Calculated properties

r2SCAN+rVV10 predicts that initially bare GaN(10-10), after adsorbing 12.2 Cl per nm² (0.99 nm² cell) (remark: a rebuilt layer, which a real surface needn't reach; from a provisional projection) has an avg. ICOHP (Ga–N back bonds, intact), before modification, surface Ga binding 1 added Cl of -6.05 eV and a final-state average ICOHP of the unbroken back bonds to N of surface Ga atoms having 1 added Cl neighbors of -5.22 eV.